Calculated properties

- In2AlAs3 (space group P3m1), -2% uniaxial strain along [1-100]: GGA-PBEsol lattice parameter a 4.149 Å, cell length c 10.33 Å, density 5.118 g cm⁻³, average nearest-neighbor distance 2.529 Å, d_min(In–first shell) 2.588 Å, maximum first-shell bond length around indium 2.636 Å
- LiZn2O3 (space group C2/c), -0.8% uniaxial strain along [010]: r²SCAN lattice parameter a 5.182 Å, unit cell dimension b 8.768 Å, cell length c 9.738 Å, density 5.640 g cm⁻³, average nearest-neighbor distance 2.040 Å, d_min(Li–first shell) 2.095 Å